{"formula": "diamond cubic Si", "sg": "Fd-3m, no. 227", "case": "gold-carbon pair (AuSi–CSi), most favourable atomic arrangement for each defect charge", "xc": "hybrid DFT (HSE06)", "V_rel (q = +1, E_F = VBM) [Å³]": -22.0, "relaxation volume for q = +1, E_F at the CBM [Å³]": -24.8, "dΔE_f/dε for (001) in-plane biaxial strain (positive in tension), q = +1, ε_F = 0 at the VBM [meV/%]": 169, "strain derivative of the defect formation energy for uniaxial stress along [110] (tensile strain positive), charge state +1, E_F at the VBM, minimum over defect orientations [meV/%]": 5, "formation energy change per unit tensile strain under [110] uniaxial stress, highest value over orientations, q = +1, E_F at the valence band maximum [meV/%]": 153}
{"formula": "OCFO* → CFO* + O* on Ir(100)", "xc": "rev-vdW-DF2", "remark": "this method missed its lab check", "E_a from the adsorbed reactant [eV]": 0.67}
{"formula": "germanium at the Σ13 (320)[001] symmetric tilt boundary of face-centered cubic Cu", "case": "Cu substitutional site, 2.7 Å off the boundary plane, 1 solute/0.69 nm²", "xc": "DFT (r2SCAN)", "remark": "this method missed its lab check", "solute segregation energy, referenced to a substitutional site in bulk Cu (negative values favour segregation) [eV]": -0.03}
{"formula": "adsorbate-free monoclinic HfO2(-111)", "case": "one impact of a neutral 50 eV Ar atom, 75° off-normal incidence, trajectory 1.67 Å from Hf 0.9 Å beneath the top and 1.94 Å from O 0.4 Å beneath the top, 0 K substrate, depths referenced to the uppermost host atom, positive downward, negative above it", "xc": "r2SCAN molecular dynamics", "remark": "one trajectory, not a mean", "potential energy gained by the system at time 0.8 fs [eV]": -0.02, "potential energy gained by the system at time 5 fs [eV]": -0.04, "potential energy gained by the system at time 9.2 fs [eV]": -0.04, "potential energy gained by the system at time 13.4 fs [eV]": -0.02, "potential energy gained by the system at time 17.6 fs [eV]": 0.03, "potential energy gained by the system at time 21.7 fs [eV]": 0.07}